First-principles data

DFT-PBEsol predicts that ScAgAu [I4mm, No. 107] has a volume per atom of 17.9 A^3/atom.

DFT-PBEsol gives Na2MnO2 [P-3m1] a volume per atom of 14.2 A^3/atom.

BEEF-vdW predicts that Rb₄KH₅ [R-3m, No. 166] ((0001) biaxial strain, ε = -2%) has a strain energy per atom of 2.039 meV/atom and a mean in-plane normal stress in the tension-positive convention of -0.541 GPa.

DFT-PBEsol predicts that Fe₅Al₄Si [P4/mmm, No. 123] (remark: without LO-TO splitting) has a maximum zone-center phonon frequency (no LO-TO splitting) of 373 cm^-1.